Compound; Symmetry; Method; Result; experiment
CoAu2Mo2Te5; P21/m, #11; r²SCAN+rVV10; cell volume per atom 23.1 Å³/atom; -
AgInS2; P21/m, #11; r2SCAN meta-GGA; B_0 38 GPa; AgInS2 (chalcopyrite, I-42d): bulk modulus = 54.1 GPa